First-principles data

amorphous indium zinc oxide (In:Zn = 1:1 in atomic ratio) with interstitial oxygen, at a site where it rests at charge 0 as a peroxide ion, with O bonded to In at 2.19 Å, In at 2.23 Å, In at 2.30 Å, and O bonded to Zn at 1.99 Å, In at 2.27 Å / r2SCAN meta-GGA (remark: a learned potential made the glass; not checked against measurements, and a related check on crystals missed; a single hole may be bound too weakly; one site in one model; includes a lasting rearrangement of the glass) / correlation energy U 0.01 eV
single germanium vacancy near the boundary between SiO$_{2}$ and (110) Si$_{0.75}$Ge$_{0.25}$ pseudomorphically strained to silicon, d$_{int}$ = 6.8 Å in Si$_{0.75}$Ge$_{0.25}$ (interface #1), 1NN shell: 1 Ge, 3 Si / HISS (remark: one site in one model; a nearby site is lower; a lower state of another sort isn't counted; not converged with the cell's size; the same calculation in HSE06 missed its lab check) / effective U for charge state 0 0.70 eV
H interstitial near the amorphous La$_{2}$O$_{3}$/amorphous SiO$_{2}$ interface, interface 2, depth 1.6 Å into a-La$_{2}$O$_{3}$, CN(La) = 1 and CN(O) = 1 for charge +1, CN(La) = 3 for charge -1 / HSE06 hybrid DFT (remark: one site in one model; the H stays a proton, with its electrons on the stack's own atoms; this method missed its lab check) / effective U for charge state 0 -1.91 eV
As vacancy near the heterointerface of In$_{0.5}$Ga$_{0.5}$As grown pseudomorphically on InP(001), d$_{int}$ = 3.7 Å in In$_{0.5}$Ga$_{0.5}$As (interface #1), 1NN shell: 2 Ga, 2 In / HSE06 hybrid DFT (remark: one site in one model; this method missed its lab check) / effective U for charge state +2 -0.59 eV / effective U for charge state +1 1.32 eV
Hf-site Mg near the a-HfO$_{2}$/a-SiO$_{2}$ interface, distance to interface 2 = 0.2 Å, in a-SiO$_{2}$, O coordination number 7 / HSE06 hybrid DFT (remark: one site in one model; includes a wider rearrangement of the stack; involves a charge at which the stack's own anions bond to each other; not converged with the cell's size; this method missed its lab check) / effective U for charge state -1 -1.21 eV
near-interface C_Si centre for SiO$_{2}$ on the polar faces of 4H-SiC, interface model 3, depth 5.1 Å in a-SiO$_{2}$ from interface 1 with the Si face (0001) of 4H-SiC, site with 4 O neighbours / HSE06 hybrid DFT (remark: one site in one model; includes a wider rearrangement of the stack; its depth differs with its charge; this method missed its lab check) / effective U for charge state -1 0.40 eV
interstitial O near the interface of HfO2/SiO2 on Si(110), 1.1 Å into the amorphous HfO2 from interface 3, the second interface of SiO2 with HfO2, bonded to 3 Hf + 1 O at charge 0, bonded to 2 Hf at charge -2 / HSE06 hybrid DFT (remark: one site in one model; its depth differs with its charge; this method missed its lab check) / effective U for charge state -1 -0.16 eV
interstitial oxygen close to the interface between Al$_{2}$SiO$_{5}$ and GaN(0001), 0.0 Å into the amorphous Al2SiO5 from interface 2, the N face, (000-1), of GaN against Al2SiO5, bonded to 1 Al + 3 Ga at charge +2, bonded to 1 Ga + 2 Si at charge -2 / TASK (remark: one site in one model; its depth differs with its charge; the same calculation in HSE06 missed its lab check) / effective U for charge state 0 2.53 eV
vacancy on the Ge site near the interface of SiO$_{2}$ and relaxed Si$_{0.25}$Ge$_{0.75}$ (001), d$_{int}$ = 9.0 Å in Si$_{0.25}$Ge$_{0.75}$ (interface #2), 1NN shell: 3 Ge, 1 Si / TASK (remark: one site in one model; a nearby site is lower; a lower state of another sort isn't counted; not converged with the cell's size; the same calculation in HSE06 missed its lab check) / effective U for charge state 0 0.30 eV / effective U for charge state -1 0.35 eV / effective U for charge state -2 0.43 eV
V_O near the interface of amorphous Al$_{2}$O$_{3}$ deposited on monolayer WSe$_{2}$, distance to interface 2 = 5.5 Å, in a-Al$_{2}$O$_{3}$, Al coordination number 3 / HISS (remark: one site in one model; includes a wider rearrangement of the stack; an unsure charge correction; a lower structure may be missing; the same calculation in HSE06 missed its lab check) / effective U for charge state +1 -1.22 eV
O vacancy close to the o-HfO$_{2}$(100)/a-Al$_{2}$O$_{3}$ heterointerface, at a depth of 2.8 Å inside the orthorhombic HfO$_{2}$, measured from interface 2, with 4 Hf nearest neighbours / r2SCAN meta-GGA (remark: one site in one model; the same calculation in HSE06 missed its lab check) / effective U for charge state 0 1.51 eV / effective U for charge state -1 0.31 eV
O vacancy near the a-Al$_{2}$O$_{3}$/ZnO(11-20) interface, in ZnO, 2.4 Å from interface 2, bonded to 4 Zn atoms / HSE06 hybrid DFT (remark: one site in one model; not converged with the cell's size; this method missed its lab check) / effective U for charge state +1 -0.37 eV